Formula  Symmetry  Functional  Result
HoCo2B2  I4/mmm  r2SCAN  450 nm reflectance 41 %; 550 nm reflectance 47 %; 633 nm reflectance 51 %; 650 nm reflectance 51 %
CaAuBi  P6₃mc  r2SCAN+rVV10  ε′(633 nm) 16; imaginary part of the dielectric function at 633 nm 21
ScPt₂Ge  Cmcm  r2SCAN  modulus of elasticity in shear 62.4 GPa; Young's modulus 167 GPa; ν 0.34; ρ 12.7 g/cm³; bulk modulus of elasticity 168 GPa; elastic anisotropy (universal index) 1.4
MnInZrS3  Cmcm  r2SCAN  modulus of elasticity in shear 22.6 GPa; Young's modulus 55.5 GPa; ν 0.23; ρ 4.58 g/cm³; bulk modulus of elasticity 27.4 GPa; elastic anisotropy (universal index) 2.2
KCuCrSe₃  P2₁/m  r2SCAN  current spin polarisation P -6 %
Cu₄AgAu₅  P4/mmm  r2SCAN  heat of formation -0.06 eV per atom
PbHgS₂  R3̄m  r2SCAN+rVV10  calculated direct band gap 2.21 eV; calculated energy gap including spin-orbit interaction 1.51 eV
HfPt12In3  P4/mmm  r2SCAN  calculated energy gap including spin-orbit interaction 0.00 eV
Rb3Nd2YO6  C2/m  r2SCAN shifted to the HSE06 gap  static index of refraction (electronic only) 1.85; electronic dielectric constant 3.41; optical constant n at 589 nm 1.88; long-wavelength Δn 0.074; 589 nm birefringence 0.080; νd 37
Rh₂NiSb  I4/mmm  r2SCAN  absolute value of the spin moment μS at the Ni site (SOC included) 0.77 μ_B
SrLa₅Bi₆  C2/m  r2SCAN+rVV10  elastic stiffness C11 78.3 GPa; elastic stiffness C12 27.7 GPa; elastic stiffness C13 39.9 GPa; elastic stiffness C22 78.4 GPa; elastic stiffness C23 40.1 GPa; elastic stiffness C33 66.1 GPa
YZn₅  P6/mmm  r2SCAN  interband contribution to ε2 at 3 eV 19; interband contribution to ε2 at 5 eV 7.6
Mg₂SnBr₆  P3̄1m  HSE06  calculated direct band gap 3.61 eV; calculated energy gap including spin-orbit interaction 3.55 eV; calculated Eg^dir (with SOC) 3.55 eV
Mg₁₁Rh₂  I4̄3m  r2SCAN  plasma energy 4.13 eV; √⟨v_F²⟩ 5.42 ×10⁵ m/s; ρλ 16.9 ×10⁻¹⁶ Ω m²
La4ScMg5  P4/mmm  r2SCAN  bulk modulus B0 36 GPa
Zr₂Mn₄Al₃C₃  C2/c  r2SCAN  number of electrons in occupied 2p states per C atom 3.3; carbon 2p band centre (filled states only, Fermi level at zero) -4.28 eV
NaSbTeO₆  P3̄1c  r2SCAN  effective mass of electrons in the (001) plane 0.40 m_e; electron m* (∥ c) 0.69 m_e
NaScNb(PO₄)₃  R3c  r2SCAN  ΔE(VB1–VB2) 0.01 eV
Cs₂BaUSe₄  P2/m  r2SCAN+rVV10  μ_U 2.02 μ_B
ScRh₂Ge  P4/mmm  r2SCAN  heat of formation -0.88 eV per atom
La₂Zn₃GaAl₄  P4̄m2  r2SCAN  color coordinate L* 81; a* coordinate in CIELAB color space 2; b* -1; CIELAB chroma 2
Cs₃Al₂As₃  P2₁/m  r2SCAN+rVV10  arsenic 4p band centre (filled states only, valence band top at zero) -1.65 eV
Zr4Ru3Cu  Pmmm  r2SCAN  interband contribution to ε2 at 3 eV 17; interband contribution to ε2 at 5 eV 14
Y3Ga7Al2  Cmmm  r2SCAN  interband contribution to ε2 at 3 eV 18; interband contribution to ε2 at 5 eV 6.6
Ti₆C₄Bi  Cmcm  r2SCAN  partial DOS of Ti 3d states at EF per eV and Ti atom 0.49; partial DOS of C 2p states at EF per eV and C atom 0.048; partial DOS of Bi 6s states at EF per eV and Bi atom 0.004; partial DOS of Bi 6p states at EF per eV and Bi atom 0.14
Sr₈GaGe₂  C2/m  r2SCAN  average volume of strontium atoms by Bader partitioning 28.5 Å³; average volume of gallium atoms by Bader partitioning 69.7 Å³; average volume of germanium atoms by Bader partitioning 57.5 Å³
Li₃GaAl₂O₆  C2/m  r2SCAN shifted to the HSE06 gap  energy at which direct absorption first reaches 1 per micrometre 7.47 eV; calculated absorption edge offset above Eg 0.28 eV; energy at which direct absorption first reaches 10 per micrometre 7.71 eV; coefficient of direct absorption for 589 nm light 0.00 per μm; ideal PCE at 0.5 μm absorber thickness (direct transitions only) 0.0 %
Ca₂Cu₇Al₁₂  P3̄  r2SCAN  400–700 nm absorption cross section per volume of a sphere in water in the small-particle limit 11 μm²/μm³; 700–1350 nm absorption cross section per volume of a sphere in water in the small-particle limit 3.7 μm²/μm³
ThAsS  P4/nmm  r2SCAN  average volume of thorium atoms by Bader partitioning 20.7 Å³; average volume of arsenic atoms by Bader partitioning 22.3 Å³; average volume of sulfur atoms by Bader partitioning 24.7 Å³
C₃H₃BrN₂  P2₁/c  r2SCAN+rVV10  electron effective mass me* along the b direction 1.8 m_e; effective electron mass at 10° to the ab-plane normal 3.7 m_e; electron effective mass in a direction tilted 10 degrees from the a axis 17 m_e
Ir₂PdAl₃  P4/mmm  r2SCAN  cell volume per atom 13.7 A^3/atom
Nb₂Ge  Pnma  r2SCAN  mean atoms-in-molecules (AIM) charge on Nb 0.67 e; mean atoms-in-molecules (AIM) charge on Ge -1.35 e